Simulation summary

1. diamond cubic silicon, hafnium at an interstitial site (Hfᵢ), charge +2, spin 1, about C3v symmetry, nucleus: Si with 4 Si at 2.33 to 2.36 Å, 4.85 Å from the atom with the most spin, mean of 3 alike: PBEsol on HSE06 geometries (remark: the ground state is unsure; the isotropic part lacks core polarization) isotropic ²⁹Si hyperfine parameter A_iso -7.57 MHz, A_dip(²⁹Si) (A∥ = A_iso + 2A_dip) -0.58 MHz
2. 4H-SiC (space group P63mc), F on C's site next to interstitial N, 4H polytype, charge +1, spin 1/2, on the hexagonal site of C, about Cs symmetry, nucleus: Si with 1 N at 1.78 Å and 3 C at 1.86 to 1.87 Å, 1.78 Å from the atom with the most spin: r2SCAN on HSE06 geometries (remark: a lower, rearranged state exists; the isotropic part lacks core polarization) isotropic ²⁹Si hyperfine parameter A_iso 20.0 MHz, A_dip(²⁹Si) (A∥ = A_iso + 2A_dip) 0.51 MHz
3. α-quartz SiO2 (space group P3221), C on Si's site, charge +1, spin 1/2, about C1 symmetry, nucleus: Si with 4 O at 1.61 to 1.62 Å, 4.15 Å from the atom with the most spin: HSE (remark: the isotropic part lacks core polarization) isotropic ²⁹Si hyperfine parameter A_iso -0.81 MHz, A_dip(²⁹Si) (A∥ = A_iso + 2A_dip) -0.35 MHz
4. beta-silicon nitride, missing nitrogen atom (v_N), charge -2, spin 1/2, on the N site with 3 Si at a mean 1.74 Å, about Cs symmetry, nucleus: Si with 4 N at 1.70 to 1.75 Å, 3.23 Å from the atom with the most spin: DD-PBE0 on HSE06 geometries (remark: the isotropic part lacks core polarization) isotropic ²⁹Si hyperfine parameter A_iso -68.8 MHz, A_dip(²⁹Si) (A∥ = A_iso + 2A_dip) -3.06 MHz
5. wurtzite aluminum nitride, silicon atom occupying a nitrogen lattice site (Si_N), charge +2, spin 3/2, about C3v symmetry, nucleus: Si with 4 Al at 2.39 to 2.42 Å, part of the defect and with the most spin: DD-PBE0 on HSE06 geometries (remark: the isotropic part lacks core polarization) isotropic ²⁹Si hyperfine parameter A_iso -28.5 MHz, A_dip(²⁹Si) (A∥ = A_iso + 2A_dip) 0.66 MHz